DFT results

PBEsol predicts that Mg₂Sn₂GeO₈ [C2] has a static k value of 10.0.

HSE06 gives SnHgS₂ [P3m1] (remark: doubtful: it relaxed to a cell whose proportions differ from the given one's by over 8%) an effective mass of electrons of 0.57 m0.

r²SCAN+SOC gives Zn₆HgSe₃Te₄ [R3m] (remark: doubtful: it includes the strain energy of another functional's geometry) a ΔEf of -0.58 eV atom⁻¹.

PET-OMat-S (machine-learned potential) predicts that ZrTiNiSi₃ [Amm2] has a softest optical mode frequency at q = 0 (negative if unstable) of 115.1 cm⁻¹.

PBEsol gives RuRhPt4Al6 [I4/mmm] a vt (polycrystal) of 2.524 km/s and a Debye temperature from elastic constants of 350.1 K.

LDA predicts that In5P4As [I-4m2] has an effective mass of electrons of 0.02 m0.

PBEsol gives NaCd₂GaSe₄ [I4̄] an average volume per atom of 27.4 Å3/atom.

HSE06 predicts that TiO₃ [R3̄c] (in the unit cell of IrO₃) has a calculated energy band gap of 0.00 eV.

PBEsol gives MgZn2SeTe2 [P3m1] a harmonic average of the effective mass of holes over crystal directions of 0.244 m0, a modulus of rigidity (Hill average) of 19.09 GPa, a Young's modulus (Voigt–Reuss–Hill average) of 50.59 GPa, an elastic stiffness c11 of 77.00 GPa and an elastic stiffness c12 of 33.69 GPa.

rev-vdW-DF2 gives SnSi₃O₈ [Pmmm] (in the unit cell of GeSi₃O₈) a calculated direct band gap of 4.428 eV.

WC gives Sn3C2Si3 [P3m1] an average volume per atom of 18.1 Å3/atom.

PET-OMAD-S (machine-learned potential) gives Ga₅AlAs₄Sb₂ [P3m1] a softest optical mode frequency at q = 0 (negative if unstable) of 30.46 cm⁻¹, a directionally averaged lattice thermal conductivity κL at room temperature of 15.25 W m⁻¹ K⁻¹, a lattice thermal conductivity perpendicular to the c axis at room temperature of 17.51 W m⁻¹ K⁻¹, a c-axis component of the lattice thermal conductivity tensor at room temperature of 10.72 W m⁻¹ K⁻¹ and a direction-averaged lattice contribution to the thermal conductivity at room temperature with every element isotopically pure of 15.48 W m⁻¹ K⁻¹.

PBEsol gives In4GaP2Sb3 [R3m] (-2% biaxial strain in the (0001) plane) a softest optical mode frequency at q = 0 (negative if unstable) of 25.28 cm⁻¹.

PET-OMat-S (machine-learned potential) predicts that V₃Fe [Pm3̄n] ((001) plane strained biaxially by -0.75%) has a softest optical mode frequency at q = 0 (negative if unstable) of 181.7 cm⁻¹.

PBEsol predicts that LiAlS₂ [P3̄m1] has a ΔEf of -1.29 eV atom⁻¹.

r2SCAN predicts that LaAuOS [Cmme] has a calculated direct band gap of 1.382 eV.

HSE06 predicts that SrMoF6 [C2/m] (+1.5% biaxial strain in the (100) plane, other dimensions held) (remark: doubtful) has a calculated energy band gap of 2.19 eV.

r²SCAN+rVV10 predicts that NbNi2 [Immm] has an average volume per atom of 12.7 Å3/atom.

HSE12 gives YSc₂InN [P4/mmm] (uniaxially strained by +0.75% along [110]) a softest optical mode frequency at q = 0 (negative if unstable) of 114.8 cm⁻¹.

HSE06 gives Si₂CGe [I4̄2d] ((001) plane strained biaxially by -0.75%) a calculated energy band gap of 1.24 eV.

r²SCAN+D3(BJ)-ATM gives AgGaSe₂O₈ [C2/m] (remark: doubtful) a harmonic average of the effective mass of holes over crystal directions of 4.621 m0.

r2SCAN gives LaAs₂O₄Br [P4/mmm] a calculated direct band gap of 0.927 eV.

r²SCAN+rVV10 gives Cu2VS4 [P-42m] (+2.4% biaxial strain in the (001) plane) a D(E) averaged from about 0.2 eV below to about 0.2 eV above EF of 0.763 states/eV per atom.

r2SCAN gives Ba₂RuRhSi₂ [P4̄m2] (remark: doubtful: it relaxed to a cell whose proportions differ from the given one's by over 8%) a ΔEf of -0.74 eV atom⁻¹.

PET-OMAD-S (machine-learned potential) predicts that Sc2BiAs [R-3m] has a softest optical mode frequency at q = 0 (negative if unstable) of 113.6 cm⁻¹.

PBEsol predicts that Ga₃Al₂As₂Sb₃ [R3m] has a modulus of rigidity (Hill average) of 34.37 GPa, a Young's modulus (Voigt–Reuss–Hill average) of 86.35 GPa, an elastic stiffness c11 of 111.1 GPa, an elastic stiffness c12 of 36.30 GPa and an elastic stiffness c13 of 29.58 GPa.

TM predicts that C11b Cr₂Al has a D(E) averaged from about 0.2 eV below to about 0.2 eV above EF of 0.832 states/eV per atom and a mean Fermi speed of 2.801 10⁵ m/s.

r2SCAN gives GeSi₃ [P2/m] an average volume per atom of 20.7 Å3/atom.

BLYP+D3(BJ)-ATM gives Sr₂PtH₄ [I4/mmm] a ΔEf of -0.76 eV atom⁻¹.

r2SCAN predicts that Cd₂HgSeTe₂ [Imm2] has an average volume per atom of 33.2 Å3/atom.

SevenNet-l3i5 (machine-learned potential) predicts that EuNiGe₃ [I4mm] has an average volume per atom of 18.9 Å3/atom.

HSE06 gives LiInSb [P3̄m1] an average volume per atom of 27.5 Å3/atom.